{"formula": "BiSbSeTe2", "case": "sheet, two layers, parallel, Te over Se", "xc": "HSE03", "remark": "doubtful", "EA [eV]": 4.43}
{"formula": "MoTe2", "case": "sheet, two layers, turned 180°, Te over a hollow", "xc": "HSE06@PBE", "EA [eV]": 3.47}
{"formula": "GeScSbSe4", "case": "atomically thin sheet, parallel-stacked bilayer, Se on top of Se", "xc": "PBE+D3(BJ)", "remark": "doubtful", "EA [eV]": 4.85}
{"formula": "GaS", "case": "atomically thin sheet, parallel-stacked bilayer, S on top of Ga", "xc": "PBE+D3(BJ)", "EA [eV]": 3.91}